Calculated properties

Compound, Theory, Remark, E_elec(products) − E_elec(reactants) [eV], "Gibbs reaction energy at 200 °C, all gases at 1 bar each [eV]", "Gibbs reaction energy at 300 °C, all gases at 1 bar each [eV]", "Gibbs reaction energy at 400 °C, all gases at 1 bar each [eV]"
the reaction Zn(C2H5)2(g) + 1/3 [CuI]3(g) → Cu(s) + Zn(C2H5)I(g) + 1/2 C2H4(g) + 1/2 C2H6(g), optB88-vdW//rev-vdW-DF2, "this method missed its lab check, putting depositions too far uphill", -1.00, -1.40, -1.48, -1.55